Computed values

When PH3 adsorbed on methylated amorphous SiO2 (a model of SiOCH), with 2.8 Si-CH3 and 1.4 OH per nm² (1.45 nm² cell, gas at 10 Pa) is calculated with transition-state theory on rev-vdW-DF2//r2SCAN+rVV10 (remark: not checked against measurements; one patch of a glass that a learned potential made; the slab may have a lower form), the log10 of the equilibrium fractional coverage by the intact molecule at 250 °C, ignoring reactions is -7.0.